First-principles data

crystal & space group & case & functional & remark & result \\
\hline
amorphous phase of Zr₂Al₂O₇ & - & one Kr atom, min.-energy site, 1 cell, d(center–nearest atom) = 2.19 Å in pristine glass, min. contact d(Kr···O) = 2.61 Å & rev-vdW-DF2 on r2SCAN+rVV10 geometries & not checked against measurements; a learned potential made the glass; bonds of the glass change & insertion energy (from the gas phase, negative when bound) 2.04 eV \\
interfacial P at coincident Ir(111)/w-AlN(0001̄) (N-terminated) & - & optimal segregation site, A = 0.77 nm² per solute, coincidence lattice of 4:3 surface meshes, azimuthal rotation 30°, AlN strained by 1% and 1% & DFT-r2SCAN & an idealized interface, with no sites tried inside the AlN & distance from the P solute to the nearest Ir atom 2.39 Å; distance from the P solute to the nearest Al atom 2.97 Å; distance from the P solute to the nearest N atom 3.11 Å; atoms-in-molecules (AIM) charge of the P solute atom 0.27 e; magnetic moment of the P solute (Hirshfeld) 0.00 Bohr magnetons; phosphorus solute atomic volume from Voronoi analysis 13.3 Å3 \\
reaction Ti(N(CH3)2)3(Cp)* → Ti(N(CH3)2)3* + (Cp)* on Si-terminated C54-TiSi2(111) precovered with 3.3 N(CH3)2 per nm² & - & simulation cell of 1.82 nm² in the surface plane & harmonic transition-state theory on RPBE//rev-vdW-DF2 & may be too fast, as any rise to the separated fragments isn't counted & decadic logarithm of the reactive sticking coefficient at 300 °C in the absence of blocking by the layer -45.0 \\
non-crystalline Ga-Zn oxide of metal composition Ga:Zn = 1:1 & - & Ga atom (bonded to 4 O; to 5 O without the defect; 2.01 Å from the defect) at an O vacancy (charge +2; the missing O was bonded to 2 Ga and 1 Zn; nearest metals Ga at 2.0 Å, Ga at 2.4 Å, Zn at 2.7 Å, Ga at 3.5 Å and Ga at 3.7 Å) & LAK on r2SCAN geometries & such values missed their lab check; a learned potential made the glass & ⁷¹Ga NMR quadrupolar coupling parameter C_Q -39.4 MHz \\
rutile TiO2 & P42/mnm & Au on Ti's site, net spin 1 μB at charge 0 and 0 μB at charge -1, in a metastable form at charge 0 and -1 & HISS & one charge is never the lowest (negative U); depends on the cell's size; a lower state was found; from an extrapolated curve; such barriers missed their lab check, and real ones can be far lower & height of the crossing point above the initial-state minimum in the configuration coordinate diagram, electron capture at q = 0 0.23 eV \\
CdMg₃Te₄ & P4̄3m & B(Cd) defect, ordered alloy, under the most favorable growth conditions for the defect, Δμ_B = 0 eV and Δμ_Cd = -0.94 eV relative to the elemental phases & r2SCAN+rVV10 with HSE06 band edges & not checked against measurements & defect formation energy ΔHD,q (q = +1, EF = EV) 0.87 eV; defect formation energy ΔHD,q (q = -1, EF = EV) 5.38 eV \\
gaseous MgBr(NH2) & - & name: amidobromomagnesium & binary-encounter-Bethe (BEB) theory on G0W0 levels//ωB97X-D3(BJ) & not checked against measurements & k_ion (Maxwellian electrons, kBT = 2 eV) 4.4e-16 m³/s; k_ion (Maxwellian electrons, kBT = 3 eV) 3.3e-15 m³/s; k_ion (Maxwellian electrons, kBT = 5 eV) 1.9e-14 m³/s; k_ion (Maxwellian electrons, kBT = 10 eV) 8.6e-14 m³/s \\
heavily Al-doped diamond (Fd-3m, doping concentration 1.4 × 10²¹ cm⁻³, 0.781% of C lattice sites) & - & neutral dopants in a periodic supercell, undoped r2SCAN lattice parameters, without SOC & DFT-r2SCAN & not checked against measurements; its carriers are neither clearly free nor bound & total spin moment per impurity 0.79 Bohr magnetons; local spin moment m_Al 0.07 Bohr magnetons; magnetic moment on the atoms neighboring Al 0.23 Bohr magnetons \\
non-crystalline Ga-Zn oxide of metal composition Ga:Zn = 2:1 & - & O atom (bonded to 2 Ga and 1 Zn; 3.73 Å from the defect) at an O vacancy holding one H (charge +1; as H on metal; the missing O was bonded to 2 Ga and 1 Zn; nearest metals Ga at 2.1 Å, Zn at 2.4 Å, Ga at 2.5 Å, Ga at 2.6 Å and Zn at 3.2 Å) & LAK on r2SCAN geometries & such values missed their lab check; a learned potential made the glass & ¹⁷O NMR quadrupolar coupling parameter C_Q 3.47 MHz \\
monoclinic zirconium(IV) oxide & - & Mn(Zr) defect, charge -1, spin 2, about C1 symmetry, nucleus: Zr with 7 O at 2.05 to 2.28 Å, 3.13 Å from the atom with the most spin & DD-PBE0 on HSE06 geometries & not checked against measurements & ⁹¹Zr quadrupole coupling constant CQ -24.4 MHz \\
zinc-blende CdTe & F-43m & Zn on Cd's site & DFT-HSE06 & - & single stable charge state of the dopant 0.00 e \\
InGaZnO₄:Br (R3m, 2.78% substitution on the O site, [Br] = 1.4×10²¹ cm⁻³) & - & Ga and Zn on distinct layers, neutral supercell dopants, site coordinated by 1 Ga + 3 Zn, host r2SCAN lattice constants, m site symmetry, SOC neglected & HSE06 on r2SCAN geometries & not checked against measurements & cell volume times rms matrix element of the dopant potential between conduction states separated by 0.73 Å⁻¹ and lying 1.51 eV from the band edge 28 eV Å³ \\
[WF₄(H₂O)₂]⁰(aq) & - & octahedral triplet, two unpaired electrons & B3LYP-D4/C-PCM with 12 explicit outer waters & - & average tungsten–fluorine bond length 1.959 Å; mean W–O(water) bond distance 2.134 Å; number of solute–H···OH₂ hydrogen bonds to the outer waters 4; number of hydrogen bonds accepted from outer-sphere water molecules 2 \\
reaction CH₂CH* → CH₂* + CH* on Al/Cu-terminated η2-CuAl(001) (axes b < c < a) & - & - & r2SCAN+rVV10//rev-vdW-DF2 & not checked against measurements & ΔEr (each adsorbed species calculated separately) -0.12 eV \\
single Ni adatom on bare CoSi2(111), ending in a Si-Co-Si trilayer & - & prior to any reaction with the substrate & RPBE & the same calculation in r2SCAN+rVV10 missed its lab check & energy released on adsorbing a free atom from vacuum (positive if exothermic) 5.02 eV \\
non-crystalline Ga-Zn oxide of metal composition Ga:Zn = 5:1 & - & O atom (bonded to 2 Ga and 1 Zn; 3.97 Å from the defect) at an O vacancy with one H 2.9 Å away (charge -1; as H on metal; the missing O was bonded to 3 Ga; the metals nearest to the vacant site are Ga at 1.6 Å, Ga at 1.6 Å, Ga at 2.1 Å, Ga at 3.4 Å and Ga at 3.4 Å) & HSE06 on r2SCAN geometries & such values missed their lab check; a learned potential made the glass; metals trap two of the electrons & ¹⁷O NMR quadrupolar coupling parameter C_Q 4.02 MHz \\
Cr at the fcc Cu Σ5 (310)[001] symmetric tilt GB & - & solute on the Cu site 1.6 Å away from the interface plane, boundary area of 0.81 nm² per solute atom & DFT-r2SCAN & this method missed its lab check & impurity segregation energy with respect to the substitutional position in bulk Cu (negative = attractive) -0.12 eV \\
perovskite BaTiO3 with 1 Na for Ba and 1 Ta for Ti in 8 formula units & - & one quasi-random cell, stress-free, space group Cm, pseudocubic axes a ≤ b ≤ c, single domain at 0 K and fixed strain & r2SCAN+rVV10 with PBEsol's Born charges and ε∞ & this method missed its lab check; the cell is polar, so this may be a frozen ferroelectric's response & large-signal permittivity along b over ±1 MV/cm 58.7; change in b-axis polarization from 0 to 1 MV/cm, for the stiffer sign of the field 4.24 μC/cm2; ESD at 1 MV/cm along b (stiffer bias polarity) 2.04 J/cm³ \\
O vacancy with 2 La in place of 2 Hf beside it near the interface of amorphous HfO2 on monolayer WS2 & - & d_int = 1.1 Å (in a-HfO₂, from interface #1) & TASK & one site in one model; one charge is only metastable; a nearby site is lower; a lower state of another sort isn't counted; involves a charge at which the stack's own anions bond to each other; the same calculation in HSE06 missed its lab check & trap energy above the valence band of 1L WS₂, +2/0 transition -0.15 eV \\
(111) surface of β-PbF₂ & - & reaction PbH* + F* → Pb vacancy + PbHF(g) at a top Pb atom (originally bonded to 7 F), lateral cell area of 1.35 nm² & HSE06-D3(BJ)//r2SCAN+rVV10 & not checked against measurements; may include a rearrangement of the surface; the vacancy's form may be peculiar to r2SCAN+rVV10 & E_des of the etch product 2.45 eV \\
missing Al atom near the interface of an Al₂O₃ film on Al₀.₂₅Ga₀.₇₅N(0001) & - & 6.0 Å into the Al₀.₂₅Ga₀.₇₅N from interface 1 (Ga-face (0001) Al₀.₂₅Ga₀.₇₅N against Al₂O₃), site bonded to 4 N & DFT-HSE06 & one site in one model; a metastable level; the defect moves or rebonds away from this site; this method missed its lab check; includes rebonding & defect transition level above the valence band of Al₀.₂₅Ga₀.₇₅N for charge +3 → +2, without lattice relaxation after the transition 2.21 eV; reorganization energy in the final charge state, q = +3 → +2 1.08 eV; defect transition level above the valence band of Al₀.₂₅Ga₀.₇₅N for charge +2 → +3, without lattice relaxation after the transition 0.08 eV; reorganization energy in the final charge state, q = +2 → +3 1.04 eV; ΔQ = (Σ mi ΔR_i²)^½ between charge states +3 and +2 4.1 amu^½ Å \\
C substituting for Si at the Σ5 (210)[001] symmetric tilt grain boundary in fluorite NiSi₂ & - & substituted for the most compressed Si atom, one solute atom per 1.30 nm² of grain boundary & DFT-r2SCAN & not checked against measurements & segregation energy from its most stable form, off the lattice sites beside an empty Si site, in bulk NiSi2 (negative if bound) 0.19 eV \\
the aqueous cleavage of the Si-O bond of Si(OH)3-OH by water (helped by H3PO4) & - & 3 further explicit waters, etchant at 1 mol/L, associative path & ωB97M-V/SMD//B3LYP-D4 & this method missed its lab check & free energy of the pre-reaction complex with respect to the isolated reactants at 25 °C 13.7 kJ/mol \\
wurtzite AlN & P63mc & Ir on Al's site, charge -2, spin 1, about C3v symmetry, nucleus: Al with 4 N at 1.82 to 1.91 Å, 3.48 Å from the atom with the most spin, mean of 3 alike & DD-PBE0 on HSE06 geometries & - & ²⁷Al CQ -5.67 MHz; spin density integrated over the atom's Voronoi cell 0.004 electrons \\
alpha-aluminum(III) oxide & - & (C(O) + C(O)) complex, charge -1, spin 1/2, about C1 symmetry, nucleus: Al with 5 O at 1.85 to 2.05 Å and 1 C at 1.94 Å, 1.94 Å from the atom with the most spin & DFT-HSE06 & the isotropic part lacks core polarization & a_iso(²⁷Al) -20.5 MHz; b(²⁷Al) = (A∥ − A_iso)/2 2.04 MHz \\
one Zr atom on substrate-free monolayer 1H-MoSe₂ with one vacant Mo site & - & - & HSE06+rVV10 on r2SCAN+rVV10 geometries & the same calculation in r2SCAN+rVV10 missed its lab check & E_bind at the most favourable binding site, free-atom reference, positive when bound 13.71 eV; ETS − E_free atom for penetration through the sheet -6.84 eV; most favourable site energy, adatom on the perfect sheet taken as zero -11.14 eV; relative energy of the pass-through transition state (zero: adatom on pristine sheet) -4.27 eV \\
clean (2×2) adatom-reconstructed Si(111) surface, with rest atoms, after uptake of 5.2 F atoms/nm² & - & reaction 1/2 F2(g) → F(surface), lateral cell area of 1.53 nm² & r2SCAN+rVV10 & this method missed its lab check on metals; a rebuilt layer, which a real surface needn't reach & ΔEr averaged over coverage from 0 to this value -4.78 eV; average reaction energy from 3.9 per nm² to this coverage -4.60 eV \\
gas-phase protolysis Sc(Me-amd)3 + N2H4 → Sc(Me-amd)2(NH2NH) + HMe-amd & - & HMe-amd: N,N'-dimethylacetamidine, Me-amd: N,N'-dimethylacetamidinate & transition-state theory with Eckart tunneling on PBE0-D3(BJ)//ωB97X-D3(BJ) & the same calculation in ωB97M-V missed its lab check on rates; overstated, as the saddle lies below the reactants & base-10 logarithm of the limiting high-pressure rate constant k∞ in cm³ molecule⁻¹ s⁻¹ at 100 °C -14.6; base-10 logarithm of the limiting high-pressure rate constant k∞ in cm³ molecule⁻¹ s⁻¹ at 200 °C -13.0; base-10 logarithm of the limiting high-pressure rate constant k∞ in cm³ molecule⁻¹ s⁻¹ at 300 °C -12.9; base-10 logarithm of the limiting high-pressure rate constant k∞ in cm³ molecule⁻¹ s⁻¹ at 400 °C -13.1 \\
monoclinic HfO2 & P21/c & Sc on Hf's site next to Ta on Hf's site, in its lowest form at each charge & DFT-HSE06 & not checked against measurements & relaxation volume in charge state 0 -3.7 Å3; dE_f/dε for biaxial strain in the (001) plane, tension positive, q = 0 72 meV/%; ∂E_form/∂ε for [100] uniaxial loading with free lateral relaxation, tensile strain positive, charge 0 19 meV/% \\
amorphous HfO2 on amorphous SiO2 & - & Hf atom (bonded to 6 O at 1.92 to 2.58 Å; 2.2 Å from the defect's centre; 4.7 Å into the amorphous HfO2 from the other interface) at an O vacancy (charge +2; 5.5 Å into the amorphous HfO2 from the interface) in a stack & r2SCAN ΔSCF on HSE06 geometries & atoms' shifts narrowly missed their lab check; one small model of the interface; the frozen core made Hf's shifts 21% too large in test molecules & hafnium 4f binding energy minus its average over the interior of the amorphous HfO₂ lacking the defect 0.22 eV \\
solid Ti(C4H12AsClN2)(NMe2)Cl3 (C4H12AsClN2 has SMILES CN(C)[As](Cl)N(C)C) & - & molecular crystal, SG P21/c, 4 f.u./primitive cell & PBE0-D4//rev-vdW-DF2 & the same calculation in rev-vdW-DF2 missed its lab check on differences between like compounds & ΔH_subl at T = 298 K 112.0 kJ/mol \\
(100)-oriented Si₀.₅Ge₀.₅ (2×1 surface reconstruction, termination of 1 Cl/dimer atom) & - & one impact of a neutral 50 eV Ar atom, polar angle 0°, aim 0.1 Å from highest Si, trajectory clearing Cl at 1.9 Å above the top by 0.64 Å and Si at the top by 0.10 Å, T_slab = 0 K, depth origin at the host's highest atom, positive downward & r2SCAN molecular dynamics & one trajectory, not a mean & projectile dNN (t = 34.1 fs) 2.38 Å; projectile dNN (t = 58.4 fs) 1.98 Å; projectile dNN (t = 92.4 fs) 2.66 Å; projectile dNN (t = 174.7 fs) 3.79 Å; projectile dNN (t = 221.2 fs) 4.18 Å \\